Computed values

| Formula | Functional | Result |
|---|---|---|
| rock salt lanthanum monosulfide | PET-OMat, on slabs that it relaxed and DFT didn't | mean surface energy of the equilibrium shape, from slabs that a learned potential alone relaxed 0.52 J/m²; share of the equilibrium shape on its main form of face, from slabs that a learned potential alone relaxed 100 %; flatness of the equilibrium shape, from slabs that a learned potential alone relaxed 1; elongation of the equilibrium shape, from slabs that a learned potential alone relaxed 1; sphericity of the equilibrium shape, from slabs that a learned potential alone relaxed 0.81 |
| AlIn3PAs3-on-AlIn3As4 stack (AlIn3As4 strain +0.25%, cation-first sequence) | PBEsol | size of the barrier's strain 1.13 % |